Calculated properties

| compound | system | theory | remark | stable charge state with the Fermi level at the VBM of monoclinic HfO$_2$ [e] | most stable charge state with the Fermi level at the conduction-band minimum of monoclinic HfO$_2$ [e] |
|---|---|---|---|---|---|
| regular Si atom (as a self-trapping site) near the interface of monoclinic HfO2(001) on amorphous SiO2 | distance to interface 1 = 0.6 Å, in a-SiO$_2$, O coordination number 4 | HISS | one site in one model; shallow levels aren't counted; includes a wider rearrangement of the stack; the carrier is trapped on other atoms nearby | 2 | -2 |